1. a-InGaZnO4 at a low density of 4.75 g/cm³, In atom (neighbours O at 2.07, 2.12, 2.17, 2.20 and 2.22 Å; nearest metal Zn at 2.89 Å; 3.71 Å from the defect) at an O vacancy holding one H (charge 0; as H on metal; the missing O was bonded to 3 In; nearest metals In at 1.8 Å, In at 2.0 Å, In at 2.2 Å, Zn at 3.1 Å and Zn at 3.3 Å): HSE06 on r²SCAN geometries (remark: not checked against measurements; a learned potential made the glass; it may ionize in a larger cell; this method's Ga and In couplings were 30 to 70% too small in two measured radicals; the isotropic part lacks core polarization; this form is never the stable one in HSE06) isotropic hyperfine constant A_iso of ¹¹⁵In 33.4 MHz, weakest principal hyperfine coupling to the indium-115 nucleus 32.8 MHz, ¹¹⁵In HFCC (intermediate-magnitude principal component) 33.0 MHz, principal ¹¹⁵In hyperfine coupling constant of greatest magnitude 34.3 MHz